Formula	Space group	Case	Method	Remark	Result	experiment
Pt₂Cu₃	R3̄m	-	HISS	-	volume 13.4 Å³/atom	-
HfFeNiSi₂	I4̄m2	ε_[001] = -1.6%, uniaxial	DFT (r2SCAN)	-	density of states within about 0.2 eV of the Fermi level 0.513 states/eV per atom; energy relative to the unstrained cell 3.174 meV/atom; uniaxial stress, positive in tension -4.465 GPa	-
VAu	P2/m	-	DFT (PBEsol)	doubtful: the cells may differ in a second way, such as a distortion that only some of them made, so their differences needn't come from the stated change	density of states within about 0.4 eV of the Fermi level 1.088 states/eV per atom; highest zone-centre vibration of the computed cell 251.5 cm⁻¹	-
SrAl2O4	Pnma	-	DFT (r2SCAN)	-	static permittivity 12.6	-
RuGa₂	Fddd	biaxial ε_∥ = +1.5%, (001) plane	CAM-B3LYP	-	calculated band gap 2.84 eV	unstrained RuGa2 (Fddd): optical gap = 0.85 eV (298 K)
La4Ga4SeS	C2/m	-	SevenNet-l3i5 (machine-learned potential)	-	lowest optical phonon at the zone centre (negative if imaginary) 55.28 cm⁻¹	-
Ti₂Mo₂C₃	C2/m	biaxial ε_∥ = +1.5%, (001) plane	DFT (PBEsol)	without LO-TO splitting	top optical phonon 728 cm-1	-
Cd₃Zn₂S₄Se	R3m	ε_[112̄0] = -1%, uniaxial	MACE-MPA-0 (machine-learned potential)	-	lowest optical phonon at the zone centre (negative if imaginary) 23.93 cm⁻¹	-